Task: estimate the rev-vdW-DF2 result for an As-on-Se substitution (site 1 of 3) in SSe3SnTi [Pm] (16.7% As doping).
Answer: electronic density of states near the Fermi level (within about 0.4 eV) 0.285 states/eV per atom

Q: What does LAK give for Nb at a substitutional site in bcc iron [Im-3m] (substituted fraction x = 1/32)?
A: The electronic density of states near the Fermi level (within about 0.4 eV) is 0.570 states/eV per atom, the near-EF spin polarization is -55.05 %, the net spin magnetisation per cell is 77.99 Bohr magnetons and the maximum local spin moment is 2.711 Bohr magnetons.

Task: estimate the r²SCAN result for neutral interstitial Sn in CGeSn2 [P-4m2] (32 atoms per supercell).
Answer: electronic density of states near the Fermi level (within about 0.4 eV) 0.168 states/eV per atom

Q: What does GGA-PBE give for an As-on-Si substitution (site 3 of 4) in HfSi4Ti2Zr [Pm] (12.5% As doping)?
A: The electronic density of states near the Fermi level (within about 0.4 eV) is 0.408 states/eV per atom.

Q: What does GGA-PBE give for LiPt2 [Fd-3m] (remark: doubtful)?
A: The electronic density of states near the Fermi level (within about 0.4 eV) is 0.394 states/eV per atom.

Task: estimate the rev-vdW-DF2 result for a neutral Te-on-Ga antisite in Ge2SbGaTe5 [P3m1] (36-atom cell).
Answer: electronic density of states near the Fermi level (within about 0.4 eV) 0.309 states/eV per atom

Task: estimate the rev-vdW-DF2 result for a neutral H interstitial in MoSe4Ta [P-6m2] (24 atoms per supercell).
Answer: electronic density of states near the Fermi level (within about 0.4 eV) 0.270 states/eV per atom

Task: estimate the optB88-vdW result for a Bi-on-Nb substitution in NbSe2Te2W [P3m1] (substituted fraction x = 1/4).
Answer: electronic density of states near the Fermi level (within about 0.4 eV) 0.371 states/eV per atom

Q: What does LDA give for a Te-on-Sb substitution (site 2 of 2) in AlAs2Ga3Sb2 [P3m1] (substituted fraction x = 1/8) (remark: doubtful)?
A: The electronic density of states near the Fermi level (within about 0.4 eV) is 0.128 states/eV per atom.

Task: estimate the GGA-PBEsol result for rock-salt YP [Fm-3m].
Answer: electronic density of states near the Fermi level (within about 0.4 eV) 0.130 states/eV per atom

Q: What does GGA-PBEsol give for neutral interstitial Zr in ordered Zr0.5Ti0.5Si2 [Amm2] (30 atoms per supercell)?
A: The electronic density of states near the Fermi level (within about 0.4 eV) is 0.416 states/eV per atom.

Task: estimate the r²SCAN result for a neutral vacancy on the La sublattice in Ga6LaPd [P4/mmm] (32 atoms per supercell).
Answer: electronic density of states near the Fermi level (within about 0.4 eV) 0.309 states/eV per atom

Q: What does r²SCAN give for CHfN2Ti2 [I4/mmm]?
A: The electronic density of states near the Fermi level (within about 0.4 eV) is 0.357 states/eV per atom.

Task: estimate the GGA-PBE result for CsCl-type LaZn [Pm-3m].
Answer: electronic density of states near the Fermi level (within about 0.4 eV) 1.002 states/eV per atom, polycrystalline shear modulus in the Voigt-Reuss-Hill approximation 24.98 GPa, E_Hill 63.58 GPa, stiffness matrix element C11 67.54 GPa, stiffness matrix element C12 36.18 GPa and stiffness matrix element C44 34.13 GPa

Q: What does r²SCAN give for a neutral vacancy on the Si sublattice (next to 2 Ni, 4 Pt and 4 Si) in NiPtSi2 [Pm] (24 atoms per supercell)?
A: The electronic density of states near the Fermi level (within about 0.4 eV) is 0.206 states/eV per atom.

Task: estimate the GGA-PBE result for C5GeSi5Sn [P3m1].
Answer: electronic density of states near the Fermi level (within about 0.4 eV) 0.119 states/eV per atom

Task: estimate the RPBE result for IrCoPd2As2 [Pmn21].
Answer: electronic density of states near the Fermi level (within about 0.4 eV) 0.439 states/eV per atom

Q: What does GGA-PBEsol give for a Ga-on-Al substitution in Al2Co [P-3m1] (25% Ga doping)?
A: The electronic density of states near the Fermi level (within about 0.4 eV) is 0.655 states/eV per atom, the near-EF spin polarization is -11.72 %, the net spin magnetisation per cell is 0.791 Bohr magnetons and the maximum local spin moment is 0.485 Bohr magnetons.

Task: estimate the r²SCAN result for a neutral Sn-on-Ge antisite (next to 4 Ge) in SnGe3 [P-4m2] (32-atom cell).
Answer: electronic density of states near the Fermi level (within about 0.4 eV) 0.036 states/eV per atom

Task: estimate the GGA-PBE result for a Hf-on-Zr substitution in zirconium nitride (ZrN) [Immm] (doped with 25% hafnium and biaxially strained by +3% in the (110) plane).
Answer: electronic density of states near the Fermi level (within about 0.4 eV) 0.323 states/eV per atom

Task: estimate the MS2 result for Ge substituting for Sn in Zr2CSn MAX phase [P63/mmc] (25% Ge).
Answer: electronic density of states near the Fermi level (within about 0.4 eV) 0.366 states/eV per atom

Q: What does GGA-PBEsol give for a neutral Nb-on-Ta antisite in TiNb2TaC4 [P2/m] (32-atom cell)?
A: The electronic density of states near the Fermi level (within about 0.4 eV) is 0.338 states/eV per atom.

Task: estimate the GGA-PBEsol result for a neutral vacancy on the Hf sublattice (site 3 of 3) in ordered Hf0.75Zr0.25 [Pmm2] (32 atoms per supercell).
Answer: electronic density of states near the Fermi level (within about 0.4 eV) 0.950 states/eV per atom

Task: estimate the LDA+SOC result for LiSnSr [P6_3/mmc].
Answer: electronic density of states near the Fermi level (within about 0.4 eV) 0.228 states/eV per atom

Q: What does rev-vdW-DF2 give for a neutral Ta-on-Nb antisite in AsNbPTa [Imm2] (36 atoms per supercell)?
A: The electronic density of states near the Fermi level (within about 0.4 eV) is 0.230 states/eV per atom.

Task: estimate the r²SCAN+rVV10 result for palladium (Pd) (remark: doubtful).
Answer: electronic density of states near the Fermi level (within about 0.4 eV) 1.520 states/eV per atom

Task: estimate the LDA result for As2GaIn2Sb [P3m1].
Answer: electronic density of states near the Fermi level (within about 0.4 eV) 0.085 states/eV per atom

Task: estimate the LAK result for a Pb-on-Ta substitution in CNbTa [P3m1] (25% Pb doping).
Answer: electronic density of states near the Fermi level (within about 0.4 eV) 0.332 states/eV per atom

Q: What does revTPSS give for a neutral vacancy on the Ga sublattice (site 2 of 2) in BGaSb2 [P3m1] (32 atoms per supercell)?
A: The electronic density of states near the Fermi level (within about 0.4 eV) is 0.156 states/eV per atom.

Task: estimate the AM05 result for ordered Sn0.125Si0.375Ge0.5 [P3m1].
Answer: electronic density of states near the Fermi level (within about 0.4 eV) 0.093 states/eV per atom

Task: estimate the GGA-PBE result for the (11-20) surface of NiAs-type CrSb [P63/mmc] (8.0 Å film).
Answer: electronic density of states near the Fermi level (within about 0.4 eV) 0.609 states/eV per atom, near-EF spin polarization 43.70 % and maximum local spin moment 3.236 Bohr magnetons

Task: estimate the r²SCAN result for CN2Ta6 [P-31m].
Answer: electronic density of states near the Fermi level (within about 0.4 eV) 0.311 states/eV per atom